{"formula": "barium palladium plutonium selenide BaPdPuSe₃", "sg": "#63", "xc": "r2SCAN+rVV10", "theoretical energy gap [eV]": 0.0}